DFT results

an O vacancy near the interface of amorphous ZrO2 on amorphous SiO2, 1.3 Å into the amorphous ZrO2 from interface 2, at a site bonded to 3 Zr by HSE06 (remark: one site in one model; this method missed its lab check) => isotropic 91Zr hyperfine splitting constant of the atom bearing the most spin density, in the +1 charge state -24.9 MHz